First-principles data

Compound	System	Functional	Remark	(+3/+2) charge transition level above the VBM of amorphous HfO2 [eV]
V_O–H complex near the a-HfO2/a-SiO2 interface, model 2	1.0 Å from interface 1 on the amorphous HfO2 side	HISS	one site in one model; a metastable level in HSE06; the passivant doesn't stay bonded at the defect; a nearby site is lower; a lower state of another sort isn't counted; its depth differs with its charge; the same calculation in HSE06 missed its lab check	4.51